interstitial O at the Σ5 (310)[001] symmetric tilt grain boundary in fcc Cu, 1 O atom per 0.20 nm² of GB, loaded normal to the GB at 0 K, lateral dimensions fixed, 40-site bicrystal, minimum width 3.6 Å, GB spacing 12 Å, strain relative to the clean bicrystal length, tension positive
functional: PBEsol
normal stress at 0% elongation: -7.1 GPa
normal stress at 3% elongation: -0.7 GPa
normal stress at 6% elongation: 4.7 GPa
normal stress at 9% elongation: 8.8 GPa
normal stress at 12% elongation: 11.3 GPa
normal stress at 15% elongation: 13.3 GPa